Computed values

With HSE06+D3(BJ), we obtain for a neutral H interstitial in 2H-VSe2 (space group P63/mmc) (24-atom cell) a calculated widest DOS gap near the Fermi level E_F of 0.390 eV, a calculated E_gap (HOMO-LUMO) of 0.390 eV, a net spin magnetisation per cell of 7 Bohr magnetons and a largest single-site spin moment (m_max) of 1.241 Bohr magnetons. Calculations on Sc3RhAu2 (space group #123) with PBEsol (remark: doubtful) yield an electronic DOS in a window of about ±0.2 eV centered on the Fermi energy of 0.769 states/eV per atom. With HSE06, we obtain for the (110) surface of Co2AlSi (space group Fm-3m) (7.9 Å film) an electronic DOS in a window of about ±0.2 eV centered on the Fermi energy of 0.319 states/eV per atom, a spin polarization ratio near the Fermi energy of 10.88 % and a largest single-site spin moment (m_max) of 1.165 Bohr magnetons. Calculations on a neutral O vacancy (VO) (site 1 of 3) in BaGeAs2O8 (space group #12) (36 atoms per supercell, pure elements as reference) with r²SCAN+rVV10 yield a defect formation energy of 2.6 eV. With r²SCAN+D3(BJ)+SOC, we obtain for Zr2Ir3PtSi4 (space group #21) an electronic DOS in a window of about ±0.4 eV centered on the Fermi energy of 0.373 states/eV per atom. Calculations on the (110) MgTaRh2 surface (space group #123) (4.3 Å thick) with MACE-MPA-0 (machine-learned potential) yield a surface energy per unit area of 1.7 J/m². With LC-ωPBE, we obtain for CaLaAuSn (space group #216) (remark: doubtful) a calculated widest DOS gap near the Fermi level E_F of 3.397 eV and a calculated E_gap (HOMO-LUMO) of 3.397 eV. Calculations on Ti3MoRh (space group #63) with PET-MAD-S 1.6 (machine-learned potential) yield a V/N of 16 Å^3/atom. Calculations on a neutral Mo-on-Ti antisite defect (MoTi) in TiMoSn (space group #139) (30-atom supercell) with mBEEF yield an electronic DOS in a window of about ±0.4 eV centered on the Fermi energy of 0.790 states/eV per atom. Calculations on the (100) GeSiCSn surface (space group #25) (9.0 Å thick) with r²SCAN yield an electronic DOS in a window of about ±0.2 eV centered on the Fermi energy of 0.164 states/eV per atom. Calculations on Pb4CdTeSSe3 (space group Pm) with r²SCAN yield a directionally averaged hole effective mass (harmonic mean) of 0.264 m_0. Calculations on the (010) SrYAgSTe2 surface (space group #63) (21.4 Å thick) with r²SCAN yield a surface energy per unit area of 0.6 J/m². With r²SCAN, we obtain for the (100) La5PSe4 surface (space group #139) (8.5 Å thick) an electronic DOS in a window of about ±0.2 eV centered on the Fermi energy of 0.595 states/eV per atom. Calculations on the (0001) surface of Ta2MoCo9 (space group P-3m1) (18.6 Å film) with r²SCAN yield an electronic DOS in a window of about ±0.2 eV centered on the Fermi energy of 0.939 states/eV per atom. Calculations on a neutral Te vacancy (VTe) (site 3 of 4) in Cd5HgTe6 (space group #146) (24 atoms per supercell, pure elements as reference) with PBEsol yield a defect formation energy of 2.2 eV. With PBEsol, we obtain for Ti5Ga2N3 (space group #166) a stiffness matrix element C33 of 319.5 GPa, a stiffness matrix element C44 of 135.8 GPa and an isotropic Poisson ratio (VRH) of 0.225. Calculations on the (100) surface of MoCo2Pt (space group I-4m2) (5.5 Å film) with BLYP (remark: doubtful: it includes the strain energy of another functional's geometry) yield a surface energy per unit area of 2.2 J/m². With r²SCAN, we obtain for the (10-10) Nb2PtGa3 surface (space group #194) (13.4 Å thick) a work function of 4.1 eV. Calculations on a substitutional P impurity at the Bi site (PBi) in Sr2Ca2SbBiO (space group #107) (1 in every 5 substituted) with HSE06 yield a calculated widest DOS gap near the Fermi level E_F of 1.412 eV and a calculated E_gap (HOMO-LUMO) of 1.412 eV. Calculations on NbW4Si10 (space group I4/mmm) with r²SCAN yield an E_f of -0.3 eV/atom. Calculations on a substitutional Ge impurity at the Al site (GeAl) in RuFeAl2 (space group #225) (1 in every 16 substituted) with SevenNet-l3i5 (machine-learned potential) yield a substitution energy of 0.5 eV. With mTASK, we obtain for an ultrathin sheet of Tl2ZrBr6 (space group #148) (3-layer slab) a valence band maximum below the vacuum level of 7.1 eV. With PBEsol, we obtain for Y2InN (space group #63) an electronic DOS in a window of about ±0.2 eV centered on the Fermi energy of 0.653 states/eV per atom. Calculations on the (110) CdSn4Te5 surface (space group #79) (7.0 Å thick) with HSE06 yield a valence band maximum below the vacuum level of 4.6 eV.